{"compound": "monoclinic hafnium dioxide", "space_group": "P21/c", "system": "(S_O–Ta_Hf) defect complex, in its lowest form at each charge", "method": "DD-r2SCAN", "remark": "not checked against measurements", "relaxation volume (charge +1, Fermi level at the valence band top) [Å³]": -1.0, "relaxation volume (charge +1, Fermi level at the conduction band bottom) [Å³]": 0.2, "slope of the formation energy with tensile biaxial strain in the (001) plane (charge +1, Fermi level at the valence band top) [meV/%]": -200, "slope of the formation energy with tensile strain under uniaxial stress along [100] (charge +1, Fermi level at the valence band top) [meV/%]": 49}
{"compound": "VN", "space_group": "P-6m2", "system": "Be on V's site, rich limits set by the pure elements or spontaneous vacancies, ignoring other compounds", "method": "DFT (r2SCAN)", "remark": "not checked against measurements; a structure wasn't relaxed in its final electronic state", "solution energy (V-rich, Be from bulk Be) [eV]": 3.57, "solution energy (N-rich, Be from bulk Be) [eV]": 0.86}
{"compound": "bare GeO2 rutile (110)", "system": "etch step CHF3(g) → CHF2 (on 1 O) + F (on 1 Ge) (CHF3 breaking its C-F bond), 1.07 nm² cell", "method": "HSE06-D3(BJ)//r2SCAN+rVV10", "remark": "not checked against measurements; a lower path may exist; sensitive to the slab's thickness", "activation barrier (from the adsorbed state) [eV]": 1.32, "transition-state energy (relative to the separated reactants) [eV]": 0.82, "reverse barrier [eV]": 2.35, "overall barrier (largest rise from any state to a later one) [eV]": 1.32}
{"compound": "borosilicate glass with four B to 15 Si (modelled as Si30B8O72)", "system": "reaction B-O + H2 → B-H + H-O of one molecule with one B-O bond, at one 1.37 Å bond picked for a low transition state, with the attacked B bonded to 3 O, and the leaving O to 1 B and 1 Si at an angle of 125° to the bond", "method": "rev-vdW-DF2 on r2SCAN+rVV10 geometries", "remark": "not checked against measurements; the glass is a bond-switching model", "energy of the molecule beside the bond before it reacts (relative to the free gas and the empty glass) [eV]": -0.08}
{"compound": "regular Ge-Ge bond near the interface of GeO2 on Ge(001) after nitridation of the GeO2, with 2 F atoms added", "system": "1.1 Å into the Ge from interface 2", "method": "DFT (r2SCAN)", "remark": "one site in one model; shallow levels aren't counted", "stable charge across the gap of Ge [e]": 0.00}
{"compound": "gallium(III) arsenide", "space_group": "F-43m", "system": "Ge replacing As at a full screw dislocation, Burgers vector 1/2⟨110⟩, line along ⟨110⟩, core structure: glide set, reconstructed with a double period, one defect per 16.0 Å of line", "method": "DFT (r2SCAN)", "distance from Ge to its nearest atom (in the bulk, charge -1) [Å]": 2.40, "Löwdin charge of Ge (in the bulk, charge -1) [e]": -0.16}
{"compound": "β-Si3N4(0001) with 6.0 OH and 6.0 NH per nm²", "system": "N atom (in C11H24N3Zr; bonded to 2 C and Zr; N-C 1.45 Å, N-Zr 2.06 Å) of reacted ZrCp(NMe2)3 (turned into C11H24N3Zr (with H from the slab, on O)), coverage 0.67 per nm²", "method": "PBEsol ΔSCF on r2SCAN+rVV10 geometries", "remark": "its lab check passed, but had no case like this; the surface is metastable, as it has a lower form; other products may be lower", "core-level N 1s binding energy (from the vacuum level of the adsorbate-free surface, calibrated to one measured line) [eV]": 403.02, "core-level N 1s binding-energy shift (relative to the substrate's own line) [eV]": 0.10}
{"compound": "intragranular diffusion of Bi in bulk Rh", "method": "RPBE", "remark": "the same calculation in r2SCAN missed its lab check", "energy of the substitutional Bi above the most stable state of Bi there [eV]": 0.00, "energy of the pair of substitutional Bi and a vacancy on Rh sites above the most stable state of Bi there [eV]": 1.12}
{"compound": "Ni(cyclo[C(CHCH3)CHCHCHCH])* → Ni* + cyclo[C(CHCH3)CHCHCHCH]* on Al-terminated Ni2Al3(10-11)", "method": "rev-vdW-DF2", "remark": "this method missed its lab check; the surface itself rearranges", "activation barrier from the adsorbed reactant [eV]": 1.29}
{"compound": "the reaction H2* → 2 H* on Ru(0001) precovered with 11.8 F per nm²", "system": "1.02 nm² cell", "method": "RPBE//rev-vdW-DF2", "remark": "not checked against measurements", "reaction energy (each species adsorbed separately) [eV]": 0.03}
{"compound": "hydrogen-terminated silicon (110) surface with one H on each topmost atom", "system": "recoil ejection of H from the surface, kick 50° from the outward normal at a random open azimuth to the H atom, which has 1 H-Si bond to the surface and is outermost, 1.25 nm² cell at 0 K", "method": "r2SCAN molecular dynamics", "remark": "this method missed its lab check on differences between elements' cohesive energies; from the kinematics of one elastic head-on hit from behind, so not a sputtering threshold", "minimum He ion energy to give the threshold recoil [eV]": 6.26, "minimum Ne ion energy to give the threshold recoil [eV]": 22.2, "minimum Ar ion energy to give the threshold recoil [eV]": 41.9, "minimum Kr ion energy to give the threshold recoil [eV]": 85.7, "minimum Xe ion energy to give the threshold recoil [eV]": 133, "minimum electron energy to give the threshold recoil [keV]": 1.85}
{"compound": "Mg at the Mo(110)/TaN(0001) coincidence interface with Ta-terminated WC-type TaN", "system": "one solute atom per 1.05 nm², matched at 15:14 surface cells, rotated by 0.4°, TaN strained by 1.4% and -0.7%", "method": "DFT (r2SCAN)", "remark": "not checked against measurements; an idealized interface, with no sites tried inside the TaN; the host has moments that may be an artifact", "free-surface segregation energy from a substitutional site in bulk Mo (negative if bound) (solute on the Mo fracture surface) [eV]": -1.28}